{"compound": "RbCr3Te5", "space_group": "C2/m", "method": "r2SCAN+rVV10", "electrons per atom (filled shells, Te 5p)": 4.6, "band centre from the valence band top (filled shells, Te 5p) [eV]": -3.05}
{"compound": "Pt8Ga2Ge", "space_group": "C2/m", "method": "DFT-r2SCAN", "electrons per atom (filled shells, Ge 4s)": 1.3, "band centre from the Fermi level (filled shells, Ge 4s) [eV]": -10.36, "electrons per atom (filled shells, Ge 4p)": 2.7, "band centre from the Fermi level (filled shells, Ge 4p) [eV]": -5.25}
{"compound": "ZnGa5Al4", "space_group": "C2/m", "method": "DFT-r2SCAN", "electrons per atom (filled shells, Zn 3d)": 9.9, "band centre from the Fermi level (filled shells, Zn 3d) [eV]": -7.90, "electrons per atom (filled shells, Ga 4s)": 1.2, "band centre from the Fermi level (filled shells, Ga 4s) [eV]": -5.74, "electrons per atom (filled shells, Ga 4p)": 2.0, "band centre from the Fermi level (filled shells, Ga 4p) [eV]": -3.96}
{"compound": "Sr3Rh2Zn4", "space_group": "C2/m", "method": "DFT-r2SCAN", "electrons per atom (filled shells, Rh 4d)": 9.0, "band centre from the Fermi level (filled shells, Rh 4d) [eV]": -1.80, "electrons per atom (filled shells, Zn 3d)": 10, "band centre from the Fermi level (filled shells, Zn 3d) [eV]": -7.42}
{"compound": "HfCoNiZn", "space_group": "F-43m", "method": "DFT-r2SCAN", "electrons per atom (filled shells, Zn 3d)": 9.9, "band centre from the Fermi level (filled shells, Zn 3d) [eV]": -7.14}
{"compound": "FeCuZn4", "space_group": "Cmmm", "method": "DFT-r2SCAN", "electrons per atom (filled shells, Fe 3d)": 7.0, "band centre from the Fermi level (filled shells, Fe 3d) [eV]": -2.47, "electrons per atom (filled shells, Cu 3d)": 9.8, "band centre from the Fermi level (filled shells, Cu 3d) [eV]": -3.36, "electrons per atom (filled shells, Zn 3d)": 10, "band centre from the Fermi level (filled shells, Zn 3d) [eV]": -7.78}
{"compound": "CO2", "space_group": "P42/mnm", "method": "r2SCAN+rVV10", "electrons per atom (filled shells, C 2p)": 1.7, "band centre from the valence band top (filled shells, C 2p) [eV]": -4.30, "electrons per atom (filled shells, O 2p)": 4.5, "band centre from the valence band top (filled shells, O 2p) [eV]": -2.83}
{"compound": "Pd3Al2", "space_group": "I4/mmm", "method": "DFT-r2SCAN", "electrons per atom (filled shells, Pd 4d)": 9.4, "band centre from the Fermi level (filled shells, Pd 4d) [eV]": -3.62, "electrons per atom (filled shells, Al 3p)": 2.1, "band centre from the Fermi level (filled shells, Al 3p) [eV]": -4.22}
{"compound": "BiMgTi(PO4)3", "space_group": "R3c", "method": "DFT-r2SCAN", "electrons per atom (filled shells, P 3p)": 1.0, "band centre from the valence band top (filled shells, P 3p) [eV]": -5.66, "electrons per atom (filled shells, O 2p)": 5.0, "band centre from the valence band top (filled shells, O 2p) [eV]": -3.44}
{"compound": "Ti3AuGa2", "space_group": "P4/mmm", "method": "DFT-r2SCAN", "electrons per atom (filled shells, Ti 3d)": 3.0, "band centre from the Fermi level (filled shells, Ti 3d) [eV]": -1.53, "electrons per atom (filled shells, Au 5d)": 9.6, "band centre from the Fermi level (filled shells, Au 5d) [eV]": -5.31, "electrons per atom (filled shells, Ga 4s)": 1.1, "band centre from the Fermi level (filled shells, Ga 4s) [eV]": -6.95}
{"compound": "Li2AcUF8", "space_group": "I-4", "method": "r2SCAN+U", "electrons per atom (filled shells, U 5f)": 3.2, "band centre from the valence band top (filled shells, U 5f) [eV]": -0.08, "electrons per atom (filled shells, F 2p)": 5.5, "band centre from the valence band top (filled shells, F 2p) [eV]": -6.73}
{"compound": "YCoGe3", "space_group": "Cmmm", "method": "DFT-r2SCAN", "electrons per atom (filled shells, Ge 4p)": 2.8, "band centre from the Fermi level (filled shells, Ge 4p) [eV]": -3.48}
{"compound": "Ba2N2Te", "space_group": "C2/m", "method": "r2SCAN+rVV10", "electrons per atom (filled shells, Te 5p)": 5.3, "band centre from the valence band top (filled shells, Te 5p) [eV]": -1.88}
{"compound": "Y8GaGe5", "space_group": "I-4", "method": "DFT-r2SCAN", "electrons per atom (filled shells, Y 4d)": 1.9, "band centre from the Fermi level (filled shells, Y 4d) [eV]": -1.76, "electrons per atom (filled shells, Ga 4s)": 1.2, "band centre from the Fermi level (filled shells, Ga 4s) [eV]": -5.85, "electrons per atom (filled shells, Ga 4p)": 2.5, "band centre from the Fermi level (filled shells, Ga 4p) [eV]": -1.01}
{"compound": "CoGeS", "space_group": "P2_1/c", "method": "DFT-r2SCAN", "electrons per atom (filled shells, S 3p)": 4.4, "band centre from the valence band top (filled shells, S 3p) [eV]": -4.87}
{"compound": "C5H11Cl2O3V", "space_group": "P-1", "method": "r2SCAN+rVV10", "electrons per atom (filled shells, O 2p)": 4.4, "band centre from the valence band top (filled shells, O 2p) [eV]": -3.07, "electrons per atom (filled shells, Cl 3p)": 5.4, "band centre from the valence band top (filled shells, Cl 3p) [eV]": -1.76}
{"compound": "Ac4Ir2Se", "space_group": "R-3m", "method": "r2SCAN+rVV10", "electrons per atom (filled shells, Ac 6d)": 2.0, "band centre from the Fermi level (filled shells, Ac 6d) [eV]": -2.52, "electrons per atom (filled shells, Ac 5f)": 0.3, "band centre from the Fermi level (filled shells, Ac 5f) [eV]": -2.29, "electrons per atom (filled shells, Ir 5d)": 8.0, "band centre from the Fermi level (filled shells, Ir 5d) [eV]": -2.40}
{"compound": "YCrSi2", "space_group": "Cmcm", "method": "DFT-r2SCAN", "electrons per atom (filled shells, Y 4d)": 2.2, "band centre from the Fermi level (filled shells, Y 4d) [eV]": -2.90, "electrons per atom (filled shells, Cr 3d)": 5.1, "band centre from the Fermi level (filled shells, Cr 3d) [eV]": -2.31, "electrons per atom (filled shells, Si 3p)": 3.0, "band centre from the Fermi level (filled shells, Si 3p) [eV]": -3.92}
{"compound": "Ba2ZnBi2", "space_group": "Cmc2_1", "method": "r2SCAN+rVV10", "electrons per atom (filled shells, Bi 6p)": 4.7, "band centre from the valence band top (filled shells, Bi 6p) [eV]": -1.60}
{"compound": "B4O5F2", "space_group": "C2/m", "method": "r2SCAN+rVV10", "electrons per atom (filled shells, B 2p)": 1.0, "band centre from the valence band top (filled shells, B 2p) [eV]": -5.31, "electrons per atom (filled shells, O 2p)": 4.9, "band centre from the valence band top (filled shells, O 2p) [eV]": -3.37, "electrons per atom (filled shells, F 2p)": 5.5, "band centre from the valence band top (filled shells, F 2p) [eV]": -4.33}
{"compound": "Li2SrUF8", "space_group": "I-4", "method": "r2SCAN+U", "electrons per atom (filled shells, U 6d)": 1.1, "band centre from the valence band top (filled shells, U 6d) [eV]": -5.57, "electrons per atom (filled shells, U 5f)": 2.5, "band centre from the valence band top (filled shells, U 5f) [eV]": -1.09, "electrons per atom (filled shells, F 2p)": 5.6, "band centre from the valence band top (filled shells, F 2p) [eV]": -4.49}
{"compound": "C11H15BO3", "space_group": "P-1", "method": "r2SCAN+rVV10", "electrons per atom (filled shells, C 2p)": 2.9, "band centre from the valence band top (filled shells, C 2p) [eV]": -4.04, "electrons per atom (filled shells, H 1s)": 0.7, "band centre from the valence band top (filled shells, H 1s) [eV]": -5.15, "electrons per atom (filled shells, B 2p)": 1.3, "band centre from the valence band top (filled shells, B 2p) [eV]": -4.39}
{"compound": "Zn5Al2", "space_group": "P4/mbm", "method": "DFT-r2SCAN", "electrons per atom (filled shells, Zn 3d)": 10, "band centre from the Fermi level (filled shells, Zn 3d) [eV]": -7.94, "electrons per atom (filled shells, Al 3p)": 3.1, "band centre from the Fermi level (filled shells, Al 3p) [eV]": -4.31}
{"compound": "CsLiHfS3", "space_group": "Cmcm", "method": "DFT-r2SCAN", "electrons per atom (filled shells, Cs 5p)": 6.0, "band centre from the valence band top (filled shells, Cs 5p) [eV]": -7.72, "electrons per atom (filled shells, Hf 5d)": 2.6, "electrons per atom (filled shells, S 3p)": 4.9, "band centre from the valence band top (filled shells, S 3p) [eV]": -1.87}